Within r2SCAN, fluorine interstitial at the Si-core 30-degree Shockley partial in SiC (space group F4̄3m, #216) (Burgers vector 1/6⟨112⟩, line along ⟨110⟩, glide plane (111), core structure: glide set, with its core atoms paired along the line, one defect per 12.3 Å of line) (remark: not checked against measurements) is found to have a (+1/-1) transition level above the bulk valence band maximum for the defect in bulk material of 0.71 eV.

Interstitial Li at the As core of the 30° Shockley partial in GaAs (space group F-43m) (Burgers vector 1/6⟨112⟩, line along ⟨110⟩, glide plane (111), core structure: glide set, with its core atoms paired along the line, one defect per 16.0 Å of line) was studied in r2SCAN (remark: not checked against measurements; includes the potential of a charged line, which depends on the cell), where its (+1/-1) transition level above the bulk valence band maximum for the defect at the dislocation core equals 0.16 eV.

N on P's site at the P core of the 30° Shockley partial in BP (space group F-43m) (Burgers vector 1/6⟨112⟩, line along ⟨110⟩, glide plane (111), core structure: glide set, with its core atoms paired along the line, one defect per 12.8 Å of line) was studied in HSE06 on r2SCAN geometries (remark: not checked against measurements; includes the potential of a charged line, which depends on the cell), where its (0/-1) transition level above the bulk valence band maximum for the defect at the dislocation core equals 0.83 eV and its (-1/-2) transition level above the bulk valence band maximum for the defect at the dislocation core equals 1.09 eV.

Substitutional Co on the C site at the Lomer dislocation core in C (space group Fd3̄m, #227) (Burgers vector 1/2⟨110⟩, line along ⟨110⟩, glide plane (001), core structure: 5/7 ring, one defect per 10.1 Å of line) was studied in r2SCAN (remark: not checked against measurements; the crystal between the cell's cores is strongly sheared), where its (+1/0) transition level above the bulk valence band maximum for the defect at the dislocation core equals 0.21 eV, its (0/-1) transition level above the bulk valence band maximum for the defect at the dislocation core equals 2.02 eV, its (+1/0) transition level above the bulk valence band maximum for the defect in bulk material equals 1.60 eV, its (0/-1) transition level above the bulk valence band maximum for the defect in bulk material equals 2.96 eV and its (-1/-2) transition level above the bulk valence band maximum for the defect in bulk material equals 4.20 eV.